DFT results

An O atom (bonded to 1 In and 2 Ga; 2.88 Å from the defect) at an O vacancy (charge +2; the missing O was bonded to 2 In and 1 Ga; nearest metals Ga at 2.1 Å, In at 2.5 Å, In at 2.5 Å, Ga at 2.6 Å and Ga at 3.3 Å) in amorphous InGaZnO4 was studied in LAK on r2SCAN geometries (remark: such values missed their lab check; a learned potential made the glass), where its ¹⁷O quadrupole coupling C_Q (eQV_zz/h) equals 4.01 MHz.
An O atom (bonded to 1 In and 2 Ga at 1.80 to 2.11 Å) in a-InGaZnO (In:Ga:Zn = 3:1:1) (defect-free, melt-quenched sample 3) was studied in r2SCAN with semicore states (remark: such values missed their lab check; a learned potential made the glass), where its ¹⁷O quadrupole coupling C_Q (eQV_zz/h) equals 3.96 MHz.
Within DFT (r2SCAN), an O atom (bonded to 4 Zn; 3.96 Å from the defect) at interstitial H (charge -1; as a hydroxyl; nearest metals Zn at 2.4 Å, Zn at 2.6 Å, Zn at 2.7 Å, Zn at 2.7 Å and Zn at 2.9 Å) in non-crystalline In-Zn oxide of metal composition In:Zn = 1:1 (remark: such values missed their lab check; a learned potential made the glass; it may ionize in a larger cell; metals trap two of the electrons, and in HSE06 such forms are almost never as stable as charge +1; includes a lasting rearrangement of the glass) is found to have a ¹⁷O quadrupole coupling C_Q (eQV_zz/h) of 0.68 MHz and an asymmetry parameter η of the electric field gradient tensor of 0.33.
Within DFT (r2SCAN), an O atom (bonded to 3 In; 3.89 Å from the defect) at an O vacancy (charge 0; the missing O was bonded to 3 In; nearest metals In at 1.8 Å, In at 2.3 Å, In at 2.3 Å, In at 3.1 Å and In at 3.6 Å) in a-InGaZnO (In:Ga:Zn = 10:1:1) (remark: such values missed their lab check; a learned potential made the glass; it may ionize in a larger cell) is found to have a ¹⁷O quadrupole coupling C_Q (eQV_zz/h) of 5.45 MHz and an asymmetry parameter η of the electric field gradient tensor of 0.44.
An O atom (bonded to 2 Ga and 1 Zn; 3.98 Å from the defect) at interstitial H (charge +1; as a hydroxyl; nearest metals Zn at 2.3 Å, Ga at 2.4 Å, Ga at 2.7 Å, Zn at 2.8 Å and Zn at 3.2 Å) in a-InGaZnO (In:Ga:Zn = 1:1:4) was studied in LAK on r2SCAN geometries (remark: such values missed their lab check; a learned potential made the glass; includes a lasting rearrangement of the glass), where its ¹⁷O quadrupole coupling C_Q (eQV_zz/h) equals 4.75 MHz.
Within DFT (r2SCAN), an O atom (bonded to 3 Ga; 3.65 Å from the defect) at an O vacancy (charge +2; the missing O was bonded to 3 Ga; nearest metals Ga at 1.9 Å, Ga at 2.1 Å, Ga at 2.3 Å, Ga at 3.0 Å and Ga at 3.1 Å) in amorphous Ga2O3 (remark: such values missed their lab check; a learned potential made the glass; includes a lasting rearrangement of the glass) is found to have a ¹⁷O quadrupole coupling C_Q (eQV_zz/h) of 5.22 MHz and an asymmetry parameter η of the electric field gradient tensor of 0.22.
An O atom (bonded to 1 In and 2 Zn; 3.40 Å from the defect) at an O vacancy holding one H (charge +1; as H on metal; the missing O was bonded to 2 In and 2 Zn; nearest metals Zn at 2.0 Å, Zn at 2.1 Å, In at 2.1 Å, In at 2.4 Å and Zn at 3.4 Å) in non-crystalline In-Zn oxide of metal composition In:Zn = 1:2 was studied in DFT (r2SCAN) (remark: such values missed their lab check; a learned potential made the glass), where its ¹⁷O quadrupole coupling C_Q (eQV_zz/h) equals 4.91 MHz and its asymmetry parameter η of the electric field gradient tensor equals 0.41.
An O atom (bonded to 1 Ga and 3 Zn; 2.89 Å from the defect) at an O vacancy holding one H (charge +1; as H on metal; the missing O was bonded to 1 In, 1 Ga and 1 Zn; nearest metals Ga at 1.7 Å, Zn at 1.9 Å, In at 2.9 Å, Zn at 3.5 Å and Ga at 3.5 Å) in a-InGaZnO (In:Ga:Zn = 1:2:1) was studied in DFT (r2SCAN) (remark: such values missed their lab check; a learned potential made the glass; includes a lasting rearrangement of the glass), where its ¹⁷O quadrupole coupling C_Q (eQV_zz/h) equals 0.89 MHz and its asymmetry parameter η of the electric field gradient tensor equals 0.52.
Within HSE06 on r2SCAN geometries, an O atom (bonded to 1 Ga and 2 Zn; 3.28 Å from the defect) at an O vacancy holding one H (charge +1; as H on metal; the missing O was bonded to 2 In and 1 Zn; nearest metals In at 2.0 Å, Zn at 2.1 Å, In at 2.1 Å, Ga at 3.5 Å and In at 3.5 Å) in a-InGaZnO (In:Ga:Zn = 4:2:3) (remark: such values missed their lab check; a learned potential made the glass) is found to have a ¹⁷O quadrupole coupling C_Q (eQV_zz/h) of 4.65 MHz.
An O atom (bonded to 2 Ga and 1 Zn at 1.82 to 1.92 Å) in a-InGaZnO (In:Ga:Zn = 1:3:2) (defect-free, melt-quenched sample 5) was studied in LAK on r2SCAN geometries (remark: such values missed their lab check; a learned potential made the glass), where its ¹⁷O quadrupole coupling C_Q (eQV_zz/h) equals 4.37 MHz.
Within LAK on r2SCAN geometries, an O atom (bonded to 3 In and 1 Ga; 2.88 Å from the defect) at interstitial H (charge -1; as H on metal; nearest metals In at 1.8 Å, In at 2.0 Å, In at 2.9 Å, In at 3.0 Å and Ga at 3.0 Å) in a-InGaZnO (In:Ga:Zn = 4:1:1) (remark: such values missed their lab check; a learned potential made the glass; usually not the lowest form at this charge) is found to have a ¹⁷O quadrupole coupling C_Q (eQV_zz/h) of 2.62 MHz.
An O atom (bonded to 1 Ga and 3 Zn; 2.86 Å from the defect) at an O vacancy holding one H (charge -1; as H on metal; the missing O was bonded to 1 Ga and 3 Zn; nearest metals Zn at 1.5 Å, Zn at 1.6 Å, Zn at 1.8 Å, Zn at 2.0 Å and Zn at 3.3 Å) in non-crystalline Ga-Zn oxide of metal composition Ga:Zn = 1:2 was studied in DFT (r2SCAN) (remark: such values missed their lab check; a learned potential made the glass; metals trap two of the electrons, and in HSE06 such forms are almost never as stable as charge +1), where its ¹⁷O quadrupole coupling C_Q (eQV_zz/h) equals 3.99 MHz and its asymmetry parameter η of the electric field gradient tensor equals 0.73.